Calculated properties

SnSe₂/Ga₂Se₃ heterobilayer with polar α-In₂Se₃-type Ga₂Se₃, 1×1/1×1 stack, matching strain applied to the polar layer, its 6-fold side facing SnSe₂ and its polarization P pointing away
functional: rev-vdW-DF2 with spin-orbit coupling
remark: not checked against measurements
E_VBM(SnSe₂) − E_vac(below the polar layer): -5.010 eV
ΔE_C (SnSe₂ − polar layer): -0.024 eV
energy of the SnSe₂ conduction band bottom minus the vacuum energy under the polar layer: -4.331 eV